Calculated properties

tetragonal TiBa2S4 (space group I4/mmm, No. 139) / r2SCAN+rVV10 shifted to the HSE06 gap / static index of refraction (electronic only) 3.00 / clamped-ion dielectric permittivity ε(∞) 9.01 / RI at 589 nm 3.63 / Δn (long-wavelength limit) 0.389 / birefringence at 589 nm 0.352 / photon energy at which the direct absorption coefficient reaches 1 μm⁻¹ 0.86 eV
Pd12SnBi3 (space group P4/mmm) / r2SCAN / shortest Pd–Pd distance 2.81 Å / NN Pd–Sn separation 2.81 Å / NN Pd–Bi separation 2.89 Å